formula	space group	method	permittivity at 633 nm (ε1)	permittivity at 633 nm (ε2)
Y2Rh2Ga	#71	DFT (r2SCAN)	1.1	14
ZrCu3	Fm-3m	DFT (r2SCAN)	-2.5	11
BaCaPdSi3	#69	DFT (r2SCAN)	1.7	11
YPtAu2	#63	DFT (r2SCAN)	0.42	18
CrFe2Ru	#123	DFT (r2SCAN)	0.89	40
alpha-WB	I41/amd	DFT (r2SCAN)	-1.0	30
Ti4CuSnN2	#187	DFT (r2SCAN)	5.9	20
LaMgCu4Al2	#166	DFT (r2SCAN)	-2.9	12
Sc2Pt3AuSi4	P-4m2	DFT (r2SCAN)	2.8	14
Sc4NiGe3	#25	DFT (r2SCAN)	1.5	15
ZrPt6Zn	#123	DFT (r2SCAN)	9.2	31
ScRu2Al	Imm2	DFT (r2SCAN)	6.3	23
Mg3Cu2Ga	#227	DFT (r2SCAN)	-27	28
La4Rh7As6	#229	DFT (r2SCAN)	-1.8	16
Ti9In2Ga	P4/mmm	DFT (r2SCAN)	-6.7	26
calcium monosilicide (CaSi)	#62	DFT (r2SCAN)	16	9.3